First-principles data

* orthorhombic Ta2O5 in Pmmn, (001) biaxial strain, ε = +2.25%: PET-OMat-S (machine-learned potential) lowest zone-center optical phonon frequency (negative if imaginary) -83.28 cm-1
* orthorhombic SiGe in Imm2, (001) biaxial strain, ε = -2%: DFT (PBE) lowest zone-center optical phonon frequency (negative if imaginary) 49.70 cm-1
* tetragonal NiCuAl2 in P4/mmm, (001) biaxial strain, ε = -1%: DFT (PBE) lowest zone-center optical phonon frequency (negative if imaginary) 145.4 cm-1
* monoclinic Sn2Ge3Si3 in Cm: GFN1-xTB (tight binding) lowest zone-center optical phonon frequency (negative if imaginary) 32.58 cm-1
* L11 NiCu, at 1.5 gigapascals: DFT (PBEsol) lowest zone-center optical phonon frequency (negative if imaginary) 139.8 cm-1
* BaScGeH in P-6m2: PET-MAD-S 1.6+D3(BJ) (machine-learned potential) lowest zone-center optical phonon frequency (negative if imaginary) 46.23 cm-1
* FeCoF4 in Cmmm, -0.8% uniaxial strain along [010]: SevenNet-0 (machine-learned potential) lowest zone-center optical phonon frequency (negative if imaginary) 58.37 cm-1
* orthorhombic TiSiO4 in Cmmm: DFT (PBE) (remark: doubtful) lowest zone-center optical phonon frequency (negative if imaginary) 25.88 cm-1, average high-frequency dielectric constant 5.748, directionally averaged long-wavelength refractive index 2.398
* orthorhombic PtCo2Si6 in Immm: PET-OMat-S (machine-learned potential) lowest zone-center optical phonon frequency (negative if imaginary) 96.71 cm-1
* 4H-Ge in P63/mmc, +2.25% shear strain between [1-100] and [0001]: DFT-LDA lowest zone-center optical phonon frequency (negative if imaginary) 49.88 cm-1
* monoclinic SnSi7C8 in Pm, shear strain of +4.5% between the [010] and [001] directions: r2SCAN meta-GGA lowest zone-center optical phonon frequency (negative if imaginary) 126.6 cm-1, average high-frequency dielectric constant 6.988, directionally averaged long-wavelength refractive index 2.643
* Cd5SeTe4 in R3m: bond-order (force field) lowest zone-center optical phonon frequency (negative if imaginary) 27.72 cm-1
* tetragonal AgO in P4_2/mmc: DFT (PBEsol) lowest zone-center optical phonon frequency (negative if imaginary) 112.9 cm-1
* trigonal Ge3Sb4 in P31c: MACE-MPA-0 (machine-learned potential) lowest zone-center optical phonon frequency (negative if imaginary) 20.26 cm-1
* tetragonal Na2Zn2CSe in P4mm: PET-OMat-S (machine-learned potential) lowest zone-center optical phonon frequency (negative if imaginary) 45.06 cm-1
* rhombohedral CuCdZn4O6 in R3: CHGNet 0.3.0 (machine-learned potential) lowest zone-center optical phonon frequency (negative if imaginary) 67.78 cm-1
* orthorhombic PdCoGeSi in Pmn2_1: PET-OMat-S (machine-learned potential) lowest zone-center optical phonon frequency (negative if imaginary) 100.8 cm-1
* tetragonal CsKAgSbCl6 in P4/nmm: PET-MAD-S 1.6 (machine-learned potential) lowest zone-center optical phonon frequency (negative if imaginary) -40.68 cm-1
* hexagonal Ag2P in P6/mmm: MACE-MPA-0 (machine-learned potential) lowest zone-center optical phonon frequency (negative if imaginary) -81.79 cm-1
* TaNbSb2 in Imm2: PET-MAD-S 1.6 (machine-learned potential) lowest zone-center optical phonon frequency (negative if imaginary) 101.8 cm-1
* cubic LaAlO3 in Pm-3m: DFT (PBEsol) lowest zone-center optical phonon frequency (negative if imaginary) 150.6 cm-1
* Al2AsN in P4/mmm, -4.5% uniaxial strain along [100]: DFT-LDA lowest zone-center optical phonon frequency (negative if imaginary) -338.4 cm-1
* BaSrTi2O6 in Cm, +3% biaxial strain in the (001) plane: DFT (PBEsol) lowest zone-center optical phonon frequency (negative if imaginary) 82.71 cm-1, average high-frequency dielectric constant 5.655, directionally averaged long-wavelength refractive index 2.378 [experimental value: Ba0.5Sr0.5TiO3 (alloy, Pm-3m): electronic permittivity 5.43 (298 K, square of refractive index, film deposited at 25% OMR, refractive index squared), refractive index 2.37 (film, at 600 nm, 298 K)]
* monoclinic SnSiO4 in P2: rigid-ion Morse (force field) lowest zone-center optical phonon frequency (negative if imaginary) 23.59 cm-1
* trigonal Rh3Si2 in P-3m1, (0001) biaxial strain, ε = +2%: DFT (PBEsol) lowest zone-center optical phonon frequency (negative if imaginary) 162.9 cm-1
* Ge5C3 in P-43m, +1% uniaxial strain along [001]: GFN1-xTB (tight binding) lowest zone-center optical phonon frequency (negative if imaginary) 113.3 cm-1
* orthorhombic CoCu in Cmmm: PET-OMat-S (machine-learned potential) lowest zone-center optical phonon frequency (negative if imaginary) -70.89 cm-1
* rhombohedral Cd3Hg2Te5 in R3m: DFT (PBE) lowest zone-center optical phonon frequency (negative if imaginary) 16.80 cm-1
* Rb2Te in P63/mmc, at 4.5 GPa: PET-MAD-S 1.6 (machine-learned potential) lowest zone-center optical phonon frequency (negative if imaginary) 57.72 cm-1
* trigonal GaAlSb2 in P3m1, +2% equibiaxial strain in (11-20), other strain components zero: MACE-MPA-0 (machine-learned potential) lowest zone-center optical phonon frequency (negative if imaginary) 52.31 cm-1
* monoclinic Al2GeSiO7 in Cm: MACE-MPA-0 (machine-learned potential) lowest zone-center optical phonon frequency (negative if imaginary) 43.75 cm-1
* rhombohedral MoSTe in R3m, (0001) biaxial strain, ε = -0.8%: r2SCAN+D3(BJ) lowest zone-center optical phonon frequency (negative if imaginary) 165.2 cm-1